[DFT (PBEsol)] β-Si3N4(0001) with 6.0 NH2 and 6.0 NH per nm², band of the N-H stretch of hydrogen-bonded NH2 bonded to Si (one mode per cell) at the reacting site after the step N-H* + Hf(NEtMe)4 → N-Hf(NEtMe)3* + HNEtMe, 1.5 nm² cell (remark: not checked against measurements; the product may have lower forms; rough, from few k-points): infrared intensity (per cell, summed over both in-plane directions) = 76 km/mol
[DFT (PBEsol)] amorphous SiO₂ with 4.1 OH/nm², band of the antisymmetric Si-O stretch of O bonded to two Si (one mode per cell) at the reacting site after the step O-H* + SiH2I2 → O-SiH2I* + HI, 1.5 nm² cell (remark: not checked against measurements; one small patch, and a learned potential made the glass; the product may have lower forms): infrared intensity (per cell, field normal to the surface) = 160 km/mol
[PBEsol on r²SCAN geometries] ruthenium aluminide (RuAl) (Pm-3m), Ru-site Ni at the (110) generalized stacking fault, at the energy maximum along the [001] slip path, (remark: not checked against measurements; the reference site may not be converged; the straight path's top, though a path that relaxes sideways is lower): segregation energy (on the site nearest the fault plane, negative if bound) = 0.214 eV, segregation energy (on the lowest site near the fault, negative if bound) = 0.001 eV
[DFT (r2SCAN)] titanium monosilicide (TiSi) (Pnma), Bᵢ diffusion, at the highest saddle for diffusion along [010], B next to 2 Ti and 2 Si: shortest B-Ti distance = 1.98 Å, shortest B-Si distance = 1.99 Å, distance of B from the nearest ideal Ti site = 1.59 Å, length of B's hop = 2.63 Å
[ωB97M-V//ωB97X-D3(BJ)] the gas-phase dissociative electron attachment e⁻ + SnMe(vinyl) → SnMe⁻ + C2H3 (remark: not checked against measurements): thermochemical threshold energy at 0 K = 1.96 eV
[r²SCAN on HSE06 geometries] monoclinic hafnium oxide, Coᵢ, charge +3, spin 1, about Ci symmetry, nucleus: O with 4 Hf at 2.15 to 2.27 Å, 2.58 Å from the atom with the most spin, mean of 2 alike (remark: in a test radical the isotropic part was over 25% off the all-electron value): isotropic ¹⁷O hyperfine coupling a = -9.71 MHz, axial ¹⁷O hyperfine coupling b (A∥ = a + 2b) = -4.08 MHz
[DFT (PBEsol)] germanium (Ge) (Fd-3m), in compression along [110], other stresses relaxed (remark: not checked against measurements): ideal compressive strength (first peak of the true stress) = 17.4 GPa, engineering compressive strain at the peak stress = 14 %
[hybrid DFT (HSE06)] H2O impurity (one molecule, intact or as two OH) in underdense amorphous InGaZnO₄ (5.53 g/cm³), mean over sites beside voids, Fermi level at the conduction band minimum, against water vapour (remark: a learned potential made the glass; not checked against measurements, and a related check on crystals missed; without dispersion): formation energy (charge 0, as two hydroxyls) = -1.07 eV, formation energy (charge 0, as a whole molecule) = -0.71 eV
[DFT (r2SCAN)] missing O atom with N added, near the boundary of amorphous Al₂O₃ on amorphous SiO₂, 1.2 Å into the amorphous Al2O3 from interface 1 (remark: one site in one model; a nearby site is lower; a lower state of another sort isn't counted; includes a wider rearrangement of the stack; a lower structure may be missing; not checked against measurements): binding energy (positive if bound) relative to a free N atom (charge +2 before and after) = 2.45 eV, binding energy (positive if bound) relative to a free N atom (Fermi level at the VBM of amorphous Al2O3) = 2.45 eV, binding energy (positive if bound) relative to a free N atom (Fermi level at mid-gap of amorphous Al2O3) = 5.89 eV
[transition-state theory on rev-vdW-DF2 with r²SCAN+rVV10's prefactor] Ni monomer on bare NiAl(110) (remark: the same calculation in r2SCAN+rVV10 missed its lab check on barriers): rate per path of hopping in the easiest direction (25 °C) = 330000 s⁻¹, rate per path of hopping in the easiest direction (100 °C) = 8.6e+06 s⁻¹, rate per path of hopping in the easiest direction (250 °C) = 3.6e+08 s⁻¹, rate per path of hopping in the easiest direction (400 °C) = 2.8e+09 s⁻¹
[ωB97M-V/SMD//B3LYP-D4 with 12 explicit outer waters and a learned potential's vibrations] aqueous conversion of [Ti(C6H5O7)(OH)(H2O)2] (octahedral, singlet, ligand bound by 1 alcohol O and 2 carboxyl O, protonated at carboxyl O) to [Ti(C6H6O7)(OH)2(H2O)] (octahedral, singlet, ligand bound by 1 alcohol O and 2 carboxyl O, protonated at carboxyl O ×2), balanced by liquid water; ligand, in any protonation state: citrate (remark: not checked against measurements; unsure by about 10 kJ/mol): standard Gibbs energy change at 25 °C = 15.0 kJ/mol
[r²SCAN+rVV10] TiN(100) (clean surface), WCl5 adsorbed, 1.16 nm² cell: shortest distance from the molecule's W to the surface's N = 2.14 Å, shortest distance from the molecule's Cl to the surface's Ti = 2.42 Å, elongation of the molecule's most stretched W-Cl bond on adsorption = 9 %, net Bader charge of the adsorbed molecule = -1.29 e
[rev-vdW-DF2] a bilayer of MoSSe (Se-Mo-S from the bottom) on MoSe2 in AbA CaC stacking, sites lettered from the bottom, anions in capitals, strained to a common lattice (remark: not checked against measurements; sensitive to the choice of valence shells): energy relative to AbA BcB stacking = -0.94 meV per unit cell, interlayer spacing between the facing atomic planes = 3.182 Å
[HSE06 on r²SCAN geometries] a-InGaO (In:Ga = 1:2), Ga atom (bonded to 5 O; 3.78 Å from the defect) at an O vacancy (charge +2; the missing O was bonded to 2 In and 1 Ga; nearest metals Ga at 2.1 Å, In at 2.4 Å, In at 2.7 Å, Ga at 3.0 Å and Ga at 3.4 Å) (remark: such values missed their lab check; a learned potential made the glass): quadrupole coupling C_Q of ⁷¹Ga = 19.1 MHz
[rev-vdW-DF2//r²SCAN+rVV10] fivefold-coordinated site on the α-AlF₃ (01-12) surface, reaction Al* + 3 F* + Hacac(g) → Al vacancy + AlF2(acac)(g) + HF(g) at a top Al atom (originally bonded to 5 F), 1.92 nm² cell (remark: r2SCAN+rVV10 missed its lab check on which materials etch): overall reaction energy per atom removed = 3.72 eV
[harmonic transition-state theory on RPBE//rev-vdW-DF2] the reaction CHCCHCHCC* + O* → CCCHCHCC* + OH* on Mo(110): log10 of the forward rate constant in s⁻¹ (200 °C, per site at unit coverages) = -5.9, log10 of the forward rate constant in s⁻¹ (300 °C, per site at unit coverages) = -2.6, log10 of the forward rate constant in s⁻¹ (400 °C, per site at unit coverages) = -0.2, log10 of the backward rate constant in s⁻¹ (300 °C, per site at unit coverages) = 7.7